{"formula": "beta-Si3N4", "sg": "P63/m", "case": "C on Si's site next to C on Si's site, net spin 1 μB at charge +1 and 0 μB at charge 0, in a metastable form at charge +1", "xc": "r²SCAN", "remark": "the pair isn't bound at some charges; such energies were too low in their lab check", "E_em for electron capture at q = +1 (vertical, if radiative) [eV]": 4.07, "E_abs for hole photoemission to the valence band from q = +1 (vertical) [eV]": 0.91}